Computed values

Crystal  System  Method  Remark  Energy change on reactive adsorption of the gas-phase molecule (negative if exothermic) [eV]
NH2 on Si-H-terminated α-cristobalite SiO2(101) (4.9 Si-H per nm²)  coverage 0.61 per nm², reacted: its N on 1 Si, H came loose from the slab, and in the surface 1 Si-H bond opened  rev-vdW-DF2//r²SCAN+rVV10  not checked against measurements; other products may be lower  -0.82